Computed values

With r²SCAN, we obtain for NiScC2 (P4/nmm, no. 129) a formation energy of -0.37 eV per atom.